Q: What does PBEsol give for the (110) surface of WMoGe₂Si₂ in #12 (12.0 Å slab)?
A: The work function is 4.98 eV.

Task: estimate the PBEsol result for a neutral Y antisite on the Sc site (site 3 of 4) in Y₃Sc₄InN₈ in #6 (32-atom supercell).
Answer: calculated widest gap near the Fermi level 0.411 eV and calculated gap between filled and empty levels 0.411 eV